Simulation summary

HSE06 gives Ir(i) in quartz (silica) (space group P3221) (total spin moment of 1 μB in the 0 charge state and 0 μB in the -1 charge state) (remark: such values missed their lab check) a lattice relaxation energy in charge state 0, starting from the relaxed structure of charge state -1 of 1.22 eV, a Huang-Rhys parameter for charge state 0, from the relaxed geometry of charge state -1 of 57, an effective harmonic phonon energy of the q = 0 potential energy curve in the 0/-1 configuration coordinate diagram of 16 meV, a lattice relaxation energy in charge state -1, starting from the relaxed structure of charge state 0 of 1.37 eV, a Huang-Rhys parameter for charge state -1, from the relaxed geometry of charge state 0 of 52 and an effective harmonic phonon energy of the q = -1 potential energy curve in the 0/-1 configuration coordinate diagram of 21 meV. r2SCAN + spin-orbit coupling predicts that Pt4Na3Ge4 (space group I-43m) (r2SCAN-relaxed structure) has a ballistic conductance per unit area across the (001) plane of 0.273 ×10¹⁵ S/m², a ballistic conductance per unit area across the (110) plane of 0.274 ×10¹⁵ S/m² and a ballistic conductance per unit area across the (111) plane of 0.286 ×10¹⁵ S/m². r2SCAN gives an O atom (bonded to 1 In, 1 Ga and 1 Zn; 3.32 Å from the defect) at an O vacancy holding one H (charge -1; as H on metal; the missing O was bonded to 2 In and 2 Zn; nearest metals In at 1.7 Å, Zn at 1.8 Å, In at 2.1 Å, Zn at 2.3 Å and Ga at 3.4 Å) in low-density amorphous InGaZnO4 (5.24 g/cm³) (remark: not checked against measurements; a learned potential made the glass; it may ionize in a larger cell; metals trap two of the electrons, and in HSE06 such forms are almost never as stable as charge +1; without the cell's charged background, about 0.2 eV higher per unit of positive charge; with the core hole its sign may differ) an initial-state contribution to the O 1s binding energy shift from the average over O atoms in the defect-free film of -0.68 eV and an initial-state ΔBE(O 1s) vs. the same atom without the defect of -0.17 eV. transition-state theory on rev-vdW-DF2//r2SCAN+rVV10 predicts that the etch step (*Ge)2GeF2 + HF(g) → (*Ge)GeF3 + *GeH (HF breaking the Ge-Ge back bond; once the site has reacted with 1 F2) on Si0.5Ge0.5(100) (2×1) reconstruction with one F on each atom of the dimers (cell area 1.22 nm²) (remark: r2SCAN+rVV10 missed its lab check on barriers; one random arrangement of the alloy) has a base-10 logarithm of the forward rate per unoccupied site in s⁻¹, from the gas at 1 Torr, 25 °C of -18.0, a base-10 logarithm of the forward rate per unoccupied site in s⁻¹, from the gas at 1 Torr, 250 °C of -9.0, a base-10 logarithm of the forward rate per unoccupied site in s⁻¹, from the gas at 1 Torr, 600 °C of -4.1, a lg(k/s⁻¹) at 25 °C, reactant already adsorbed of -15.2, a lg(k/s⁻¹) at 250 °C, reactant already adsorbed of -3.2 and a lg(k/s⁻¹) at 600 °C, reactant already adsorbed of 3.1. PBEsol ΔSCF on r2SCAN+rVV10 geometries gives a Cl atom (bonded to Ge; Cl-Ge 2.13 Å; one of 3 alike) of intact adsorbed GeCl4 on a-Al2O3 functionalized with OH at 7.2 groups/nm² (areal coverage of 0.90 per square nanometer) (remark: not checked against measurements; one small patch, and a learned potential made the glass; the surface is metastable, as it has a lower form; a bond of the surface opens) a Cl 2p3/2 core-electron binding energy shift (ΔCEBE) relative to Cl bound to Ge in an isolated GeCl4 molecule of -2.04 eV. r2SCAN predicts that the v(O)–v(Ti) pair in rutile titanium dioxide (charge -2, atom: O with 3 Ti at 1.77 to 2.05 Å, 4.0 Å from the defect) has a ground-state Bader charge of O of -1.15 e and a shift in the QTAIM atomic charge of O from its value in the defect-free crystal of 0.02 e. r2SCAN gives the asymmetric 50.1° grain boundary (2 -3 0)/(-2 8 -7) (Σ39) in CsCl-type IrAl a site-to-nucleus distance of the largest interstitial site of 2.14 Å. PBEsol ΔSCF on r2SCAN+rVV10 geometries predicts that a Si atom (bonded to 2 H, and to Ti of the surface) of intact adsorbed SiH2I2 on clean TiN(100) (areal coverage of 0.86 per square nanometer) (remark: its lab check passed, but had no case like this; partly dissociated, with a bond stretched by over 18%) has a Si 2p3/2 BE (vs. EF, one-point calibration to experiment) of 99.77 eV.